First-principles data

crystal; case; functional; remark; net magnetisation per impurity atom [μ_B]; magnetic moment of the fluorine atom [μ_B]; magnetic moment on the ligands of F [μ_B]
2H-WSe2 (P63/mmc) with F on 1% of the Se sites (3.2×10²⁰ cm⁻³); bulk layered crystal, periodic array of neutral dopants, at the undoped r2SCAN+rVV10 lattice, site symmetry m, no spin-orbit coupling; LAK on r2SCAN+rVV10 geometries; "not checked against measurements; another form is close in energy, and other methods may prefer it"; 1; 0.05; 0.83